Sc2Mn3RhSi4 [P-4m2] by r2SCAN → bare plasma frequency ωpl 2.51 eV, RMS Fermi velocity 3.26 ×10⁵ m/s, ρ0 × λ 28.0 ×10⁻¹⁶ Ω m², minimum plasma frequency 2.50 eV, maximum plasma frequency 2.52 eV, resistivity–mean free path product along the best axis 26.7 ×10⁻¹⁶ Ω m²